* InNbTe4 (Imma, orthorhombic): DFT (PBEsol) calculated electronic band gap 0.00 eV
* RuPdNi2Ge4 (Pm, monoclinic): DFT (r2SCAN) electronic density of states near the Fermi level (within about 0.2 eV) 0.292 states/eV per atom
* CuGaSSe (Pmm2, orthorhombic): DFT (PBEsol) ΔH_f -0.52 eV atom⁻¹
* hcp Fe (P63/mmc), +1.5% uniaxial strain along [11-20]: PET-OMAD-S (machine-learned potential) (remark: without LO-TO splitting) highest optical phonon frequency at Γ 301 cm^-1